## MgYIn (P31m), Mn substituting for Mg, 1 in 9
GGA-PBEsol results
unit-cell parameter a: 7.414 Å
c lattice constant: 4.603 Å
average nearest-neighbor distance at the 12-coordinate dopant site: 3.195 Å
relative change in volume per atom: -1.068 %

## ScIn2N3(010) (Immm), 7.0 Å slab
r²SCAN results
γ_surf: 1.0 J/m²

## ordered Ta0.5Nb0.5As0.5P0.5 (Pc), point defect Zr_Ta (site 1 of 2), 1 of 8 replaced
r²SCAN results
computed gap between the highest occupied and lowest unoccupied levels: 0.000 eV

## calcium carbonate-IIIb, point defect V_C (q = 0) (site 2 of 2), periodic cell with 40 atoms
DD-r2SCANH results
computed width of the largest electronic gap close to E_F: 7.678 eV
computed gap between the highest occupied and lowest unoccupied levels: 7.678 eV